Calculated properties

| Compound | Space group | Method | Result | expt. |
|---|---|---|---|---|
| NaCaOF | P4/mmm | HSE06 | calculated direct gap Eg^dir 5.16 eV | - |
| Ba₃Sc₂Te₂O₁₂ | P4̄m2, #115 | HSE06 | calculated direct gap Eg^dir 4.55 eV | - |
| KMgAs | P4/nmm, #129 | HSE06 | calculated direct gap Eg^dir 2.03 eV; calculated band gap including spin-orbit coupling 1.89 eV | - |
| AcGaN2 | P4/nmm | HSE06 | calculated direct gap Eg^dir 1.66 eV; calculated band gap including spin-orbit coupling 0.55 eV | - |
| AgC₄N₃ (silver tricyanomethanide) | Ima2, #46 | HSE06 | calculated direct gap Eg^dir 4.74 eV | - |
| GeSiTe₂Se₂ | C2, #5 | HSE06 | calculated direct gap Eg^dir 1.51 eV; calculated band gap including spin-orbit coupling 1.35 eV | - |
| CaO (quicklime) | P6₃/mmc, #194 | HSE06 | calculated direct gap Eg^dir 5.42 eV; mass density 3.37 g/cm3; energy relative to competing phases 72 meV/atom | CaO (NaCl structure, Fm-3m): smallest direct gap 6.88 eV (2 K, at X); CaO (cubic, Fm-3m): density 3.34 g/cm³ (298 K) |
| CsTi₂O₄F | Pna2₁, #33 | HSE06 | calculated direct gap Eg^dir 4.54 eV; calculated band gap including spin-orbit coupling 4.54 eV; mass density 3.91 g/cm3; energy relative to competing phases 49 meV/atom | - |
| SrSi₄O₉ | Ama2, #40 | HSE06 | calculated direct gap Eg^dir 6.61 eV; mass density 2.84 g/cm3; energy relative to competing phases 47 meV/atom | - |
| HgGaO₂ | P2/m, #10 | r2SCANh | calculated direct gap Eg^dir 0.59 eV; calculated band gap including spin-orbit coupling 0.66 eV; mass density 8.18 g/cm3; energy relative to competing phases 73 meV/atom | - |
| Rb₂CuNbTe₄ | Fddd, #70 | HSE06 | calculated direct gap Eg^dir 1.80 eV; calculated band gap including spin-orbit coupling 1.65 eV | - |
| ScAl₃Te₆ | P3̄1c, #163 | HSE06 | calculated direct gap Eg^dir 2.19 eV; calculated band gap including spin-orbit coupling 1.96 eV | - |
| Y₂Mo₃O₁₂ (yttrium molybdate) | R3̄c, #167 | HSE06 | calculated direct gap Eg^dir 5.52 eV | - |
| AuTaO₄ | Cmmm, #65 | HSE06 | calculated direct gap Eg^dir 2.98 eV | - |
| orthorhombic zinc germanium nitride | - | HSE06 | calculated direct gap Eg^dir 3.21 eV | band gap 3.3 eV (orthorhombic) |
| NaB3As | P-3m1 | HSE06 | calculated direct gap Eg^dir 3.94 eV | - |